According to PBEsol, Zn solute diffusion in the bcc Mo lattice (remark: the same calculation in r2SCAN missed its lab check) has a Zn–V pair migration energy (Mo sites) of 1.36 eV.